Computed values

Compound, Space group, System, Functional, Remark, Relative energy of the site in a hexagonally stacked layer 0.9 Å from the fault centre towards the anion-terminated face [eV], Relative energy of the site with local cubic stacking 1.6 Å from the fault midplane on the cation-face side [eV]
SiC, "P6_3mc, hexagonal", "Se occupying the Si lattice site at a (4,4)-type quadruple Shockley fault lying in the (0001) plane, 4H structure, Zhdanov indices listed towards the silicon face, 0 charge state, its cubic site in the unfaulted crystal taken as zero", PBEsol on rescaled r²SCAN geometries (VASP), not checked against measurements; a lower structure may be missing, 0.277, -0.038